DFT results

Q: What does LAK on r2SCAN geometries give for an O atom (bonded to 1 In and 2 Ga; to 1 In, 2 Ga and 1 Zn without the defect; 3.03 Å from the defect) at an O vacancy (charge 0; the missing O was bonded to 2 In and 1 Ga; nearest metals Ga at 1.6 Å, In at 1.7 Å, In at 2.5 Å, In at 3.5 Å and In at 3.5 Å) in amorphous InGaZnO4 generated with a cooling rate of 270 K/ps (remark: such values missed their lab check; a learned potential made the glass)?
A: The quadrupole coupling C_Q of ¹⁷O is 2.70 MHz.